* Ga7AlAs8 in F-43m, cubic, chlorine substituting for arsenic (ClAs), ordered alloy, 16e Wyckoff site, 4-fold Ga coordination, average bond length 2.46 Å: HSE06 (remark: spin-orbit coupling matters here, and is left out) charge-state transition level (+2/0) referenced to the VBM 1.15 eV, charge-state transition level (+2/0) under the CBM 0.34 eV
* amorphous indium-gallium oxide (2:1 In:Ga), O atom (bonded to 3 In and 1 Ga; 3.58 Å from the defect) at interstitial H (charge +1; as a hydroxyl; nearest metals Ga at 2.2 Å, Ga at 2.5 Å, In at 2.7 Å, In at 2.8 Å and Ga at 2.8 Å): r2SCAN (remark: such values missed their lab check; a learned potential made the glass) ¹⁷O QCC (C_Q) -3.67 MHz, quadrupole asymmetry parameter η 0.50
* the product complex of the gas-phase silylation IrCl3 + SiHCl3 → Ir(SiCl3)Cl2 + HCl, triplet: PW6B95-D3(BJ)//ωB97X-D3(BJ) (remark: not checked against measurements; a run didn't converge; strong spin-orbit coupling is left out) H − H(separated reactants) at 298 K -104.6 kJ/mol
* reaction Ru(Me-amd)2(CO)2* + H* → Ru(Me-amd)(CO)2* + HMe-amd* on Ru(0001), HMe-amd: N,N'-dimethylacetamidine, Me-amd: N,N'-dimethylacetamidinate: harmonic transition-state theory on r2SCAN+rVV10//rev-vdW-DF2 (remark: the same calculation in rev-vdW-DF2 missed its lab check on barriers; the saddle is only one stage's, and another may be higher; the barrier may be far too high, as the path may not begin at the reactant's lowest pose; DFT didn't follow the whole path) common logarithm of the rate constant of the forward reaction in s⁻¹ per site, at 200 °C and unit coverages -6.3, common logarithm of the rate constant of the forward reaction in s⁻¹ per site, at 300 °C and unit coverages -2.5, common logarithm of the rate constant of the forward reaction in s⁻¹ per site, at 400 °C and unit coverages 0.2
* HCHO(ads) → HCO(ads) + H(ads) on acetylacetonate-covered Rh(111) (1.9 ligands/nm²), 1.57 nm² cell, acac: acetylacetonate: rev-vdW-DF2 d(C–H) at the transition state for the bond being cleaved 1.47 angstrom, abs(ν_imag) at the TS, rigid slab 606 1/cm, net adsorbate charge at the transition state from Bader analysis -0.42 e, ZPE difference between transition state and initial state -0.14 eV
* alpha-quartz germania in P3121, trigonal, missing oxygen atom adjacent to an interstitial hydrogen atom (V_O–H_i), charge -1, C2 symmetry, local vibrational mode: the 4th highest of 4, in a phonon gap: r2SCAN (remark: its lab check passed, but had no case like this; the structure may be metastable in r2SCAN) harmonic wavenumber ν̃ 399 1/cm, harmonic LVM frequency with one ¹⁶O located 0.97 Å from the defect H replaced by ¹⁸O 391 1/cm
* amorphous gallium-zinc oxide (2:1 Ga:Zn), O vacancy holding one H (charge 0; as H on metal; the missing O was bonded to 2 Ga and 2 Zn; nearest metals Zn at 1.9 Å, Ga at 2.0 Å, Zn at 2.4 Å, Ga at 2.4 Å and Zn at 3.4 Å): HSE06 on r2SCAN geometries (remark: not checked against measurements; a learned potential made the glass; it may ionize in a larger cell; this form is never the stable one in HSE06) square root of the second central moment of the full EPR spectrum due to In, Ga and H hyperfine interactions 120.4 mT, standard deviation σ of the entire In, Ga and H hyperfine pattern in ESR after removing the nucleus with the largest contribution 9.3 mT, normalized participation ratio of the spin density (~170-atom cell) 0.032
* rupture of the silicon–carbon bond of the low-k organosilicate model compound Si(OH)F2-CH3 by H3PO4 in an aqueous medium, explicit solvation by 3 further H2O, 1 mol dm⁻³ etchant, by an associative mechanism: ωB97M-V/SMD//B3LYP-D4 (remark: this method missed its lab check; the change with temperature is unreliable) activation free energy at 80 °C (largest rise from the reactants or any earlier minimum) 178.3 kJ/mol, log10 of the Eyring rate constant per bond (s⁻¹) at 80 °C and 1 M etchant -13.5, activation free energy at 160 °C (largest rise from the reactants or any earlier minimum) 196.2 kJ/mol, log10 of the Eyring rate constant per bond (s⁻¹) at 160 °C and 1 M etchant -10.7
* gallium(III) nitride, boron substituting for gallium adjacent to a nitrogen self-interstitial (B_Ga–N_i), Cs geometry, charge q = -1: PBEsol at r2SCAN's lattice shortest N–B bond length at the defect 1.451 angstrom
* GaSb (space group F-43m) doped with 5.5×10²⁰ cm⁻³ Si occupying 3.12% of the Sb sublattice, periodic doping, neutral charge state, lattice vectors held at pristine r2SCAN+rVV10 values, SOC off: r2SCAN (remark: the same calculation in HSE06 missed its lab check) upward shift of the absorption onset energy 0.484 eV, free-hole optical mass m_opt 0.323 m0, unscreened plasma frequency 1.53 eV
* (101) surface of α-cristobalite SiO2 with a single-silanol density of 4.9 nm⁻², surface O atom (bonded to H and Si, and to Hf of the adsorbate; 0.1 Å above the adsorbate-free surface's top heavy atom) beside the adsorbed product of the step O-Hf(NEtMe)3* + HCOOH → O-Hf(NEtMe)2(O2CH)* + HNEtMe (earlier: Hf(NEtMe)4 binds at O-H and loses NEtMe as HNEtMe), at a coverage of 0.61/nm²: r2SCAN+rVV10 (remark: the product may have lower forms) d(O–H) 0.96 angstrom, d(O–Si) 1.67 angstrom, d(O–Hf_ads) 2.47 angstrom
* Ta2AlC in P63/mmc, hexagonal, B bound to the C vacancy, B coordinated by 6 Ta, vacancy formation energy included, referenced to α-rhombohedral B and elemental C: RPBE on rescaled r2SCAN geometries (remark: not checked against measurements) solution energy E_sol excluding zero-point energy 0.14 eV
* hydroxylated α-Al2O3(0001), with 15.3 bridging OH per nm², band of the symmetric C-H stretch of CH3 bonded to C (mixed with the antisymmetric C-H stretch of CH2 bonded to two C; one mode per cell) at the reacting site after the step O-H* + Ru(EtCp)2 → O-Ru(EtCp)* + EtCpH, 1.4 nm² cell: r2SCAN+rVV10 (remark: the product may have lower forms) average length of the stretching bonds 1.094 angstrom, Cartesian interatomic force constant along the bond 29.5 eV/Å², relative contribution of the named vibration to the band 60 %
* amorphous phase of SnO2, reaction Sn-O + CH3OH → Sn-OCH3 + H-O of one molecule with one Sn-O bond, for one 1.93 Å Sn–O bond chosen for its low-energy transition state, attacked Sn coordinated by 5 O, leaving O by 2 Sn, Sn–O–Sn angle 141°: transition-state theory on r2SCAN+rVV10 (remark: not checked against measurements; a learned potential made the glass; other bonds change too; the search is unsure in glasses with a metal; the attacked bond doesn't fully break; no tunnelling or back reaction) lg k at 400 °C (rate constant k in s⁻¹, reactant molecule already beside the bond) 9.5, log10 of the number of reactions per bond per second at 400 °C when equilibrated with the gas at 1 bar -8.0, lg k at 900 °C (rate constant k in s⁻¹, reactant molecule already beside the bond) 11.1, log10 of the number of reactions per bond per second at 900 °C when equilibrated with the gas at 1 bar -3.5
* NbOI2-type monolayer TaOClI oriented with Cl above and I below, paraelectric reference structure, lattice constants of the ferroelectric phase: r2SCAN+rVV10 (remark: not checked against measurements; it has no polar well) total energy minus that of the polar form 0.0 meV per 8-atom cell
* o-Hf0.5Zr0.5O2 (Pca2₁, polar), -3% biaxially strained (011) film, disorder represented by a single Hf16Zr16O64 SQS, concerted polarization flip along the tetragonal pathway: r2SCAN+rVV10 mean anion shift relative to the cation sublattice 0.605 angstrom, path-averaged dynamical charge of the anion -2.00 e